formula & theory & remark & result \\
\hline
orthorhombic MoP2 (021)/monoclinic ZnSiO3 (110) & r2SCAN+rVV10 & this method failed a lab check: work of separation & work of separation (WoS) 1.20 J/m² \\
cubic MgAu (110)/tetragonal InGaP2 (112) [zincblende (110)] & r2SCAN+rVV10 & - & shortest interatomic distance across the interface 2.50 angstrom; interface dipole potential -0.46 eV \\
CdS–MgS heterointerface (substrate: Zn0.375Cd0.625S(001)) & HSE06 + spin-orbit coupling & - & ΔE_c (second layer relative to the first layer) 1.480 eV; ΔE_v (first layer relative to the second layer) 0.967 eV; calculated bandgap of the first layer 2.054 eV; calculated bandgap of the second layer 4.501 eV \\
tetragonal CdGeAs2 (110)/tetragonal ZnSnAs2 (110) & r2SCAN+rVV10 & - & interfacial separation energy per unit area 1.47 J/m²; shortest interatomic distance across the interface 2.46 angstrom; interface dipole energy -0.03 eV \\